With vdW-DF-C09, we obtain for AlB7N8 (space group Cm, monoclinic) (at 2 GPa) a calculated band gap of 1.56 eV. Calculations on InSc2BN4 (space group P3m1, trigonal) with WC yield an orientationally averaged effective hole mass (harmonic average) of 0.554 m₀. Calculations on AlW3C2 (space group P63/mmc, hexagonal) with RPBE (remark: doubtful: it includes the strain energy of another functional's geometry) yield a heat of formation of 0.13 eV/atom. As measured, YPO4 (I41/amd) has a refractive index of 1.72 and a size of the birefringence of 0.095 (xenotime, at 589 nm). Calculations on xenotime YPO4 (space group I41/amd) with DFT (PBE) yield a lowest ω_opt(Γ) (< 0 if imaginary) of 123.5 cm^-1, a direction-averaged optical dielectric constant of 3.288, a n_avg (long-wavelength limit, mean over directions) of 1.813 and a birefringence Δn (ne − no) of 0.118.